Simulation summary

gas-phase dissociative electron attachment e⁻ + Co(allyl)(CO)3 → Co(CO)3 + allyl⁻
functional: ωB97M-V//ωB97X-D3(BJ)
remark: not checked against measurements; the double hybrid and the other functionals disagree
thermochemical threshold at 0 K: 1.63 eV

gas-phase ion-pair formation e⁻ + GeMeI3 → GeMeI2⁺ + I⁻ + e⁻
functional: r2SCAN-D4//ωB97X-D3(BJ)
remark: not checked against measurements
thermochemical threshold at 0 K: 6.77 eV

the gas-phase dissociative electron attachment e⁻ + SiMe3(CH2tBu) → SiMe2(CH2tBu)⁻ + CH3
functional: ωB97M-V//ωB97X-D3(BJ)
remark: not checked against measurements
thermochemical threshold at 0 K: 2.91 eV

gas-phase SH⁺ formation via e⁻ + TiH₃(SH) → TiH₃ + SH⁺ + 2e⁻
functional: ωB97M-V//ωB97X-D3(BJ)
remark: not checked against measurements
thermochemical threshold at 0 K: 13.49 eV

gas-phase DEA reaction GeCl₃I + e⁻ → GeCl₂I⁻ + Cl
functional: CCSD(T)//ωB97X-D3(BJ)
remark: not checked against measurements
thermochemical threshold at 0 K: -0.11 eV

loss of F⁻ from HfFCl on gas-phase electron attachment to leave neutral HfCl
functional: B2GP-PLYP-D3(BJ)//ωB97X-D3(BJ)
remark: not checked against measurements; spin-contaminated
thermochemical threshold at 0 K: 3.49 eV

reaction SiH(CF₃)(g) + e⁻ → SiH⁻(g) + CF₃(g)
functional: CCSD(T)//ωB97X-D3(BJ)
remark: not checked against measurements
thermochemical threshold at 0 K: 1.80 eV

the gas-phase dissociative ionization e⁻ + Hmmp → CH3OCH2C(CH3)2⁺ + OH + 2 e⁻, parent molecule: 1-methoxy-2-methyl-2-propanol
functional: PBE0-D3(BJ)//ωB97X-D3(BJ)
thermochemical threshold at 0 K: 10.54 eV

gas-phase dissociative ionization e⁻ + WCl5(NHMe2) → WCl5⁺ + HNMe2 + 2 e⁻
functional: r2SCAN-D4//ωB97X-D3(BJ)
remark: not checked against measurements
thermochemical threshold at 0 K: 9.62 eV

reaction W(CF₃)F₅(g) + e⁻ → WF₅(g) + CF₃⁻(g)
functional: PBE0-D3(BJ)//ωB97X-D3(BJ)
remark: not checked against measurements
thermochemical threshold at 0 K: 0.18 eV

the gas-phase dissociative electron attachment e⁻ + SbCl2(NMe2) → SbCl(NMe2) + Cl⁻
functional: ωB97M-V//ωB97X-D3(BJ)
remark: not checked against measurements
thermochemical threshold at 0 K: -0.09 eV

gas-phase dissociative electron attachment e⁻ + ZnMe(NMe2) → Zn(NMe2) + CH3⁻
functional: B2GP-PLYP-D3(BJ)//ωB97X-D3(BJ)
remark: not checked against measurements
thermochemical threshold at 0 K: 3.21 eV

electron-impact ion-pair formation from gas-phase PHF₂ giving PHF⁺ and F⁻
functional: ωB97M-V//ωB97X-D3(BJ)
remark: not checked against measurements
thermochemical threshold at 0 K: 11.14 eV

electron-impact ion-pair formation from gas-phase SiCl₂I giving SiClI⁺ and Cl⁻
functional: B2GP-PLYP-D3(BJ)//ωB97X-D3(BJ)
remark: not checked against measurements
thermochemical threshold at 0 K: 8.38 eV

the gas-phase dissociative electron attachment e⁻ + Sn(O)Me → SnO⁻ + CH3
functional: B2GP-PLYP-D3(BJ)//ωB97X-D3(BJ)
remark: not checked against measurements
thermochemical threshold at 0 K: -0.38 eV

gas-phase ion-pair formation e⁻ + CoMe(CO)4 → CoMe(CO)3⁻ + CO⁺ + e⁻
functional: ωB97M-V//ωB97X-D3(BJ)
remark: not checked against measurements; the double hybrid and the other functionals disagree
thermochemical threshold at 0 K: 13.81 eV